Within r²SCAN, PaP2 in P4/nmm is found to have an ε_2 at 3 eV excluding the intraband (Drude) term of 16 and an ε_2 at 5 eV excluding the intraband (Drude) term of 9.2. NbFeRuIr in Pmmm was studied in r²SCAN, where its ε_2 at 3 eV excluding the intraband (Drude) term equals 30 and its ε_2 at 5 eV excluding the intraband (Drude) term equals 9.8. Within r²SCAN, La2SnSi2 in P4/mbm is found to have an ε_2 at 3 eV excluding the intraband (Drude) term of 14 and an ε_2 at 5 eV excluding the intraband (Drude) term of 8.3. HfTaFeCo in F-43m was studied in r²SCAN, where its ε_2 at 0.5 eV excluding the intraband (Drude) term equals 64, its ε_2 at 0.75 eV excluding the intraband (Drude) term equals 28, its ε_2 at 1 eV excluding the intraband (Drude) term equals 19, its ε_2 at 1.25 eV excluding the intraband (Drude) term equals 17, its ε_2 at 1.5 eV excluding the intraband (Drude) term equals 16 and its ε_2 at 2 eV excluding the intraband (Drude) term equals 22. Within r²SCAN, Ba2Ir2As2N in P-1 is found to have an ε_2 at 0.5 eV excluding the intraband (Drude) term of 38, an ε_2 at 0.75 eV excluding the intraband (Drude) term of 26, an ε_2 at 1 eV excluding the intraband (Drude) term of 21, an ε_2 at 1.25 eV excluding the intraband (Drude) term of 14, an ε_2 at 1.5 eV excluding the intraband (Drude) term of 12 and an ε_2 at 2 eV excluding the intraband (Drude) term of 9.0. SrPt2As2 in P4/nmm was studied in r²SCAN, where its ε_2 at 3 eV excluding the intraband (Drude) term equals 8.2 and its ε_2 at 5 eV excluding the intraband (Drude) term equals 7.1. Within r²SCAN, Y4RhAg3 in P4/mmm is found to have an ε_2 at 3 eV excluding the intraband (Drude) term of 6.7 and an ε_2 at 5 eV excluding the intraband (Drude) term of 7.7. Pt2Ag3Au3 in Immm was studied in r²SCAN, where its ε_2 at 0.5 eV excluding the intraband (Drude) term equals 69, its ε_2 at 0.75 eV excluding the intraband (Drude) term equals 33, its ε_2 at 1 eV excluding the intraband (Drude) term equals 23, its ε_2 at 1.25 eV excluding the intraband (Drude) term equals 20, its ε_2 at 1.5 eV excluding the intraband (Drude) term equals 19 and its ε_2 at 2 eV excluding the intraband (Drude) term equals 12. Within r²SCAN, HfZrNiCu in Amm2 is found to have an ε_2 at 3 eV excluding the intraband (Drude) term of 14 and an ε_2 at 5 eV excluding the intraband (Drude) term of 9.1. Within r²SCAN, VFeCoRu in Pmmm is found to have an ε_2 at 3 eV excluding the intraband (Drude) term of 28 and an ε_2 at 5 eV excluding the intraband (Drude) term of 9.0. ZnGa2 in I4/mmm was studied in r²SCAN, where its ε_2 at 0.5 eV excluding the intraband (Drude) term equals 71, its ε_2 at 0.75 eV excluding the intraband (Drude) term equals 48, its ε_2 at 1 eV excluding the intraband (Drude) term equals 70, its ε_2 at 1.25 eV excluding the intraband (Drude) term equals 66, its ε_2 at 1.5 eV excluding the intraband (Drude) term equals 38 and its ε_2 at 2 eV excluding the intraband (Drude) term equals 16. Within r²SCAN, La2PdSn in Amm2 is found to have an ε_2 at 0.5 eV excluding the intraband (Drude) term of 45, an ε_2 at 0.75 eV excluding the intraband (Drude) term of 41, an ε_2 at 1 eV excluding the intraband (Drude) term of 30, an ε_2 at 1.25 eV excluding the intraband (Drude) term of 28, an ε_2 at 1.5 eV excluding the intraband (Drude) term of 21 and an ε_2 at 2 eV excluding the intraband (Drude) term of 16. Within r²SCAN, CaYZnGa in F-43m is found to have an ε_2 at 3 eV excluding the intraband (Drude) term of 13 and an ε_2 at 5 eV excluding the intraband (Drude) term of 5.3. Pd5AgBi2 in I4/mmm was studied in r²SCAN, where its ε_2 at 0.5 eV excluding the intraband (Drude) term equals 38, its ε_2 at 0.75 eV excluding the intraband (Drude) term equals 45, its ε_2 at 1 eV excluding the intraband (Drude) term equals 44, its ε_2 at 1.25 eV excluding the intraband (Drude) term equals 35, its ε_2 at 1.5 eV excluding the intraband (Drude) term equals 26 and its ε_2 at 2 eV excluding the intraband (Drude) term equals 24. Zr2CuGe4 in Cmcm was studied in r²SCAN, where its ε_2 at 3 eV excluding the intraband (Drude) term equals 20 and its ε_2 at 5 eV excluding the intraband (Drude) term equals 12. Within r²SCAN, Sc4CBi2N in P-3m1 is found to have an ε_2 at 0.5 eV excluding the intraband (Drude) term of 41, an ε_2 at 0.75 eV excluding the intraband (Drude) term of 40, an ε_2 at 1 eV excluding the intraband (Drude) term of 33, an ε_2 at 1.25 eV excluding the intraband (Drude) term of 25, an ε_2 at 1.5 eV excluding the intraband (Drude) term of 14 and an ε_2 at 2 eV excluding the intraband (Drude) term of 12. Within r²SCAN, CuCoSe6 in P-1 is found to have an ε_2 at 0.5 eV excluding the intraband (Drude) term of 23, an ε_2 at 0.75 eV excluding the intraband (Drude) term of 15, an ε_2 at 1 eV excluding the intraband (Drude) term of 14, an ε_2 at 1.25 eV excluding the intraband (Drude) term of 16, an ε_2 at 1.5 eV excluding the intraband (Drude) term of 11 and an ε_2 at 2 eV excluding the intraband (Drude) term of 14. La2Pt7Al12 in P-6 was studied in r²SCAN, where its ε_2 at 0.5 eV excluding the intraband (Drude) term equals 68, its ε_2 at 0.75 eV excluding the intraband (Drude) term equals 48, its ε_2 at 1 eV excluding the intraband (Drude) term equals 45, its ε_2 at 1.25 eV excluding the intraband (Drude) term equals 28, its ε_2 at 1.5 eV excluding the intraband (Drude) term equals 22 and its ε_2 at 2 eV excluding the intraband (Drude) term equals 16. SrV2As2 in I4/mmm was studied in r²SCAN, where its ε_2 at 3 eV excluding the intraband (Drude) term equals 9.9 and its ε_2 at 5 eV excluding the intraband (Drude) term equals 9.2. CoAuSe2 in R-3m was studied in r²SCAN, where its ε_2 at 0.5 eV excluding the intraband (Drude) term equals 0.00, its ε_2 at 0.75 eV excluding the intraband (Drude) term equals 0.00, its ε_2 at 1 eV excluding the intraband (Drude) term equals 0.08, its ε_2 at 1.25 eV excluding the intraband (Drude) term equals 5.8, its ε_2 at 1.5 eV excluding the intraband (Drude) term equals 12 and its ε_2 at 2 eV excluding the intraband (Drude) term equals 17. Within r²SCAN, La2Pt4In3Si in P-4m2 is found to have an ε_2 at 3 eV excluding the intraband (Drude) term of 8.1 and an ε_2 at 5 eV excluding the intraband (Drude) term of 7.2. Sr2AmVO6 in Fm-3m was studied in r²SCAN, where its ε_2 at 0.5 eV excluding the intraband (Drude) term equals 19, its ε_2 at 0.75 eV excluding the intraband (Drude) term equals 17, its ε_2 at 1 eV excluding the intraband (Drude) term equals 6.5, its ε_2 at 1.25 eV excluding the intraband (Drude) term equals 3.6, its ε_2 at 1.5 eV excluding the intraband (Drude) term equals 3.2 and its ε_2 at 2 eV excluding the intraband (Drude) term equals 0.99. Within r²SCAN, PdAg2Zn5 in I4/mmm is found to have an ε_2 at 0.5 eV excluding the intraband (Drude) term of 62, an ε_2 at 0.75 eV excluding the intraband (Drude) term of 30, an ε_2 at 1 eV excluding the intraband (Drude) term of 17, an ε_2 at 1.25 eV excluding the intraband (Drude) term of 9.5, an ε_2 at 1.5 eV excluding the intraband (Drude) term of 7.7 and an ε_2 at 2 eV excluding the intraband (Drude) term of 11. ScTaRh2 in P4/mmm was studied in r²SCAN, where its ε_2 at 0.5 eV excluding the intraband (Drude) term equals 42, its ε_2 at 0.75 eV excluding the intraband (Drude) term equals 35, its ε_2 at 1 eV excluding the intraband (Drude) term equals 28, its ε_2 at 1.25 eV excluding the intraband (Drude) term equals 32, its ε_2 at 1.5 eV excluding the intraband (Drude) term equals 28 and its ε_2 at 2 eV excluding the intraband (Drude) term equals 17.